Simulation summary

the reaction SiBr2(CH3)2* → SiBr2CH3* + CH3* on Mo(110)
functional: harmonic transition-state theory on RPBE//rev-vdW-DF2
remark: the path may rise further; only an estimate, as no saddle converged; further bonds break past the saddle; the reactant is unbound in this method, so this means little
decadic logarithm of the forward rate coefficient in s⁻¹ at 200 °C: 9.7
decadic logarithm of the forward rate coefficient in s⁻¹ at 300 °C: 10.2
decadic logarithm of the forward rate coefficient in s⁻¹ at 400 °C: 10.5

amorphous InGaZnO4 quenched at 3 K/ps, In atom (bonded to 6 O; 3.88 Å from the defect) at interstitial H (charge -1; as a hydroxyl; nearest metals Ga at 2.4 Å, Zn at 2.6 Å, Ga at 2.6 Å, In at 2.7 Å and In at 2.9 Å)
functional: HSE06 on r²SCAN geometries
remark: such values missed their lab check, which had only other elements; a learned potential made the glass; metals trap two of the electrons, and in HSE06 such forms are almost never as stable as charge +1; includes a lasting rearrangement of the glass
¹¹⁵In nuclear quadrupole coupling constant (C_Q): 218 MHz

antipolar Pbca ZrO2 (100) slab in vacuum (7 cation layers), 10.1 x 5.3 x 5.1 Å reference cell for hkl, uncovered surfaces
functional: r²SCAN+rVV10
remark: not checked against measurements
surface energy γ (mean of both faces): 2.19 J/m^2
energy with respect to the bulk monoclinic (P21/c) phase: 542.6 meV per cation
polymorph energy of the bulk from which the slab was cut, measured from the monoclinic (P21/c) bulk: 21.0 meV per cation
absolute difference in E_vac between the top and bottom surfaces: 0.12 eV

Al (Fm-3m), decohesion at a (111) layer of molybdenum atoms substituting for aluminum, 1 Mo per 4 primitive in-plane unit cells (planar density 3.63 × 10¹⁴ cm⁻²), electrically neutral cell, fracture plane between layers initially 2.30 Å apart
functional: r²SCAN+rVV10 on r²SCAN geometries
remark: not checked against measurements
change in rigid work of separation per Mo atom relative to the pure crystal: 0.70 eV
maximum traction under rigid separation (estimated at the r2SCAN peak-traction opening): 16.9 GPa
relative change in cohesive strength vs. the pure crystal (estimated at the r2SCAN peak-stress separation): 20.8 %